Calculated properties

According to MACE-MPA-0 (machine-learned potential), Sc4HfNi5 (P4/mmm) has an energy of formation of -0.49 eV per atom. According to r2SCAN meta-GGA, Mg2InSbO6 (R3) has an energy of formation of -2.31 eV per atom. According to r2SCAN meta-GGA, Sn3As2Se3Te3 (C2/m, #12) has an energy of formation of -0.09 eV per atom. According to GGA-PBEsol, Cu2SiSe3 (Cc, #9) has an energy of formation of -0.28 eV per atom.